Simulation summary

Formula & System & Functional & Remark & ¹⁷O quadrupolar coupling constant C_Q [MHz] \\
\hline
amorphous In-Ga oxide (In:Ga = 1:5) & O atom (bonded to 2 In and 1 Ga; to 1 In and 2 Ga without the defect; 3.84 Å from the defect) at interstitial H (charge -1; as H on metal; nearest metals In at 1.7 Å, Ga at 2.3 Å, Ga at 2.7 Å, Ga at 2.9 Å and Ga at 3.0 Å) & HSE06 on r2SCAN geometries & such values missed their lab check; a learned potential made the glass; usually not the lowest form at this charge; includes a lasting rearrangement of the glass & 4.26 \\
amorphous Ga-Zn-O with Ga:Zn = 1:1 & O atom (bonded to 2 Ga and 2 Zn; 3.49 Å from the defect) at interstitial H (charge +1; as a hydroxyl; nearest metals Zn at 2.3 Å, Ga at 2.6 Å, Ga at 2.6 Å, Zn at 2.6 Å and Zn at 2.7 Å) & LAK on r2SCAN geometries & such values missed their lab check; a learned potential made the glass; the sign means little, as η is near 1 & 2.01 \\
amorphous Ga-Zn-O with Ga:Zn = 2:1 & O atom (bonded to 2 Ga; 2.21 Å from the defect) at an O vacancy (charge +2; the missing O was bonded to 2 Ga and 1 Zn; nearest metals Zn at 2.2 Å, Ga at 2.7 Å, Ga at 3.3 Å, Ga at 3.5 Å and Zn at 3.5 Å) & HSE06 on r2SCAN geometries & such values missed their lab check; a learned potential made the glass & 4.97 \\
amorphous In-Zn oxide (In:Zn = 1:3) & O atom (bonded to 1 In and 3 Zn; 3.56 Å from the defect) at interstitial H (charge -1; as a hydroxyl; nearest metals Zn at 2.5 Å, Zn at 2.6 Å, Zn at 2.7 Å, Zn at 2.7 Å and In at 2.9 Å) & HSE06 on r2SCAN geometries & such values missed their lab check; a learned potential made the glass; it may ionize in a larger cell; metals trap two of the electrons, and in HSE06 such forms are almost never as stable as charge +1; includes a lasting rearrangement of the glass & 2.66 \\
a-InGaZnO4 (cooling rate 270 K/ps) & O atom (bonded to 1 In and 2 Ga; 3.90 Å from the defect) at an O vacancy with one H 3.5 Å away (charge -1; as H on metal; the missing O was bonded to 1 In and 3 Zn; the metals nearest to the vacant site are In at 1.6 Å, In at 1.8 Å, Zn at 2.0 Å, Zn at 3.6 Å and In at 3.9 Å) & HSE06 on r2SCAN geometries & such values missed their lab check; a learned potential made the glass; metals trap two of the electrons, and in HSE06 such forms are almost never as stable as charge +1; includes a lasting rearrangement of the glass & 5.45 \\
amorphous In-Ga-O with In:Ga = 1:2 & O atom (bonded to 1 In and 2 Ga; 3.90 Å from the defect) at interstitial H (charge -1; as H on metal; nearest metals Ga at 1.6 Å, In at 2.5 Å, Ga at 2.7 Å, Ga at 2.8 Å and In at 3.5 Å) & HSE06 on r2SCAN geometries & such values missed their lab check; a learned potential made the glass; usually not the lowest form at this charge; includes a lasting rearrangement of the glass & 3.83 \\
amorphous In-Ga-O with In:Ga = 3:1 & O atom (bonded to 4 In at 2.13 to 2.42 Å), sample 7, generated by quenching, no defect introduced & r2SCAN with semicore states & such values missed their lab check; a learned potential made the glass & 2.40 \\
amorphous In-Ga-O with In:Ga = 2:1 & O atom (bonded to 4 In; 3.61 Å from the defect) at interstitial H (charge +1; as a hydroxyl; nearest metals Ga at 2.4 Å, Ga at 2.4 Å, Ga at 2.4 Å, In at 2.8 Å and In at 2.9 Å) & LAK on r2SCAN geometries & such values missed their lab check; a learned potential made the glass; the sign means little, as η is near 1 & 1.98 \\
amorphous multicomponent oxide with In, Ga and Zn cations in a mole ratio of 4:1:1 & O atom (bonded to 1 In and 2 Ga; 2.21 Å from the defect) at interstitial H (charge +1; as a hydroxyl; nearest metals Zn at 2.4 Å, Zn at 2.5 Å, In at 2.6 Å, Ga at 2.6 Å and Ga at 2.8 Å) & HSE06 on r2SCAN geometries & such values missed their lab check; a learned potential made the glass & 5.64 \\
amorphous In-Ga-Zn oxide (In:Ga:Zn = 2:1:2) & O atom (bonded to 2 In and 2 Zn; to 2 In and 1 Zn without the defect; 3.90 Å from the defect) at interstitial H (charge -1; as a hydroxyl; nearest metals In at 2.6 Å, In at 2.7 Å, Ga at 2.7 Å, In at 2.8 Å and In at 3.0 Å) & LAK on r2SCAN geometries & such values missed their lab check; a learned potential made the glass; it may ionize in a larger cell; metals trap two of the electrons, and in HSE06 such forms are almost never as stable as charge +1; includes a lasting rearrangement of the glass & 3.22 \\
amorphous Ga-Zn oxide (Ga:Zn = 5:1) & O atom (bonded to 3 Ga; 2.58 Å from the defect) at an O vacancy (charge 0; the missing O was bonded to 3 Ga; nearest metals Ga at 1.5 Å, Ga at 1.6 Å, Ga at 2.8 Å, Ga at 3.1 Å and Ga at 3.7 Å) & LAK on r2SCAN geometries & such values missed their lab check; a learned potential made the glass & 5.18 \\
amorphous In-Zn-O with In:Zn = 2:1 & O atom (bonded to 4 Zn at 1.89 to 2.02 Å), sample 3, generated by quenching, no defect introduced & LAK on r2SCAN geometries & such values missed their lab check; a learned potential made the glass & 2.01 \\
amorphous In-Ga-Zn oxide (In:Ga:Zn = 2:1:3) & O atom (bonded to 1 In, 1 Ga and 2 Zn; 2.85 Å from the defect) at an O vacancy holding one H (charge +1; as H on metal; the missing O was bonded to 2 In and 1 Ga; nearest metals In at 2.1 Å, In at 2.3 Å, Ga at 2.7 Å, Zn at 3.0 Å and Ga at 3.2 Å) & LAK on r2SCAN geometries & such values missed their lab check; a learned potential made the glass; includes a lasting rearrangement of the glass; the sign means little, as η is near 1 & 2.01 \\
amorphous multicomponent oxide with In, Ga and Zn cations in a mole ratio of 5:1:3 & O atom (bonded to 2 In and 2 Zn at 1.91 to 2.23 Å) (the lower in coupling of 2 such), sample 5, generated by quenching, no defect introduced & LAK on r2SCAN geometries & such values missed their lab check; a learned potential made the glass & -1.11 \\
amorphous In-Zn-O with In:Zn = 5:1 & O atom (bonded to 1 In and 3 Zn at 1.97 to 2.09 Å), sample 3, generated by quenching, no defect introduced & r2SCAN with semicore states & such values missed their lab check; a learned potential made the glass; the sign means little, as η is near 1 & -2.72 \\
amorphous In-Zn-O with In:Zn = 1:5 & O atom (bonded to 1 In and 3 Zn; 2.94 Å from the defect) at an O vacancy holding two H (charge 0; as two H on metals; the missing O was bonded to 4 Zn; nearest metals Zn at 1.7 Å, Zn at 2.0 Å, Zn at 2.1 Å, Zn at 2.6 Å and In at 3.1 Å) & HSE06 on r2SCAN geometries & such values missed their lab check; a learned potential made the glass & -1.96 \\